Calculated properties

Compound & Symmetry & Functional & Remark & net magnetization [μB/atom] & measured \\
\hline
Ag1 Bi1 O1 Te1 & P4/nmm, tetragonal & r2SCAN+rVV10 & - & 0.00 & - \\
Mg15Hf48BiN16 & Fmm2 & r2SCAN & - & 0.00 & - \\
Ga1 N1 O2 Zn2 & Cmc2_1, orthorhombic & r2SCAN+rVV10 & - & 0.00 & - \\
PrPt3Cu2 intermetallic & P6/mmm, hexagonal & r2SCAN & 4f moments left out & 0.00 & - \\
radium calcium oxide RaCa2O3 & P-3m1, trigonal & r2SCAN & - & 0.00 & - \\
UPtGa intermetallic & P-62m, hexagonal & r2SCAN & - & 0.00 & saturation moment per atom 0.4 μB (Fe2P type, polycrystal, 4.2 K, spontaneous moment) \\
terbium indium sulfide Tb3InS & Pnma, orthorhombic & r2SCAN+rVV10 & 4f moments left out & 0.00 & - \\
Ba2 Mg1 O6 Te1 & Fm-3m, cubic & HSE06 & - & 0.00 & - \\
1T-NbTe2 & P-3m1 & rev-vdW-DF2 & - & 0.00 & - \\
γ-Ni2Zn11 & - & PBEsol & - & 0.00 & - \\
hafnium zinc oxide Hf3ZnO & Cmcm, orthorhombic & r2SCAN+rVV10 & - & 0.00 & - \\
PtAg6 intermetallic & R-3m, rhombohedral & r2SCAN & - & 0.00 & - \\
bismuth vanadium oxide Bi3V16O32 & P1, triclinic & r2SCAN+U & the magnetic order is undecided & 0.45 & - \\
ErFe8Al4 intermetallic & I4/mmm, tetragonal & r2SCAN & 4f moments left out & 1.45 & - \\
hafnium zirconium nitride HfZr5N5 & C2/m, monoclinic & r2SCAN & - & 0.00 & - \\
indium gallium nitride InGa2N3 & Cmc2_1, orthorhombic & r2SCAN & - & 0.00 & - \\
YRh16Pt7 intermetallic & Cm, monoclinic & r2SCAN & - & 0.00 & - \\
ordered HgTe0.5S0.5 & P3m1, trigonal & r2SCAN+rVV10 & - & 0.00 & - \\
Ba2 F1 O3 Sc1 & Immm, orthorhombic & r2SCAN & - & 0.00 & - \\
Ba1 Eu1 Hf1 O6 Zr1 & F-43m, cubic & HSE06 & the magnetic order is undecided & 0.70 & - \\
erbium chromium carbide Er2Cr2C3 & C2/m, monoclinic & r2SCAN & 4f moments left out & 0.00 & - \\
PaSc3 intermetallic & P-6m2, hexagonal & PBEsol & the magnetic order is undecided & 0.15 & - \\
Sb2Te2S & R-3m & HSE06+D3 & - & 0.00 & - \\
Al5 C3 N1 & P6_3/mmc, hexagonal & r2SCAN & - & 0.00 & - \\
BaNiGe & Pnma & LDA & - & 0.00 & - \\
P4 Si1 Sn1 Zn2 & I-4, tetragonal & r2SCAN+rVV10 & - & 0.00 & - \\
Pd5AuIn3 intermetallic & P6_3/mcm, hexagonal & LDA & - & 0.00 & - \\
barium copper sulfide BaCu2S2 & Pnma, orthorhombic & HSE06+D3 & - & 0.00 & - \\
Ag24 F8 S7 Se1 & R3, rhombohedral & r2SCAN & - & 0.00 & - \\
quadruple perovskite Cu3Mn4ThO12 & - & r2SCAN & - & 0.55 & saturation moment per atom 0.47 μB (perovskite-like, powder, neutron diffraction) \\
ordered Cd0.75Zn0.25Se & P-43m, cubic & HSE06 & - & 0.00 & - \\
LaIr5 intermetallic & P6/mmm, hexagonal & r2SCAN & - & 0.00 & - \\